DFT results

Compound  Space group  System  Theory  Remark  ΔE (vs. P3m1 phase) [meV atom⁻¹]
HgPbSe2  Pnma  -  hybrid DFT (HSE06)  doubtful: it includes the strain energy of another functional's geometry  10.64
wurtzite ZnS  P63mc  -  Stillinger-Weber (force field)  -  0.00
SiSn  P63/mmc  -  MACE-MPA-0 (machine-learned potential)  -  263.4
4H-silicon carbide  -  initial structure: P63mc  Tersoff (force field)  -  0.00